free-standing (-111) slab of monoclinic (P21/c) Hf0.5Zr0.5O2 with 5 cation layers, alternate-plane Hf/Zr ordering, with in-plane lattice relaxation, areas of the bulk-truncated slab, bare surfaces by PBEsol on r2SCAN+rVV10 geometries (remark: not checked against measurements) → surface energy (mean of both faces) 1.09 J/m², energy relative to the bulk monoclinic (P21/c) phase 298.2 meV per cation, magnitude of the difference between its faces' vacuum levels 0.02 eV
a free-standing (110) film of 8 cation layers cut from polar orthorhombic (Pca21) ZrO2, polar axis c, with 1 × (O added as a peroxide) on each face per 37 Å² cell by r2SCAN+rVV10 (remark: not checked against measurements) → surface energy (mean of both faces, relative to the crystal and free O2 at 0 K) 1.85 J/m², energy relative to the bulk monoclinic (P21/c) phase and free O2 at 0 K 570.8 meV per cation, energy of the crystal that it was cut from relative to the bulk monoclinic (P21/c) phase 34.8 meV per cation, energy change from the bare film (per O added as a peroxide, taking up O2, negative if favorable) -0.085 eV, magnitude of the difference between its faces' vacuum levels 0.01 eV, change in ionisation energy from the bare film (from the bulk band edge, mean of both faces) 0.52 eV
freestanding (001)-oriented HfO2 thin film 6 cation layers thick, cut from the ferroelectric orthorhombic Pca2_1 phase, polar axis: c, biaxial strain: -1.5%, adsorbates per 25 Å² cell: 1 OH⁻ (positive face) + 1 H⁺ (negative face) by one-shot HSE06 on r2SCAN+rVV10 orbitals and geometries (remark: not checked against measurements) → surface energy (mean of both faces, relative to the equally strained crystal and free H2O at 0 K) 1.29 J/m², energy relative to the bulk monoclinic (P21/c) phase without strain and free H2O at 0 K 439.5 meV per cation, energy of the equally strained crystal that it was cut from relative to the bulk monoclinic (P21/c) phase without strain 98.1 meV per cation